First-principles data

monoclinic HfN2OSi [Cm] was studied in MACE-MPA-0 (machine-learned potential), where its bulk modulus equals 96 GPa.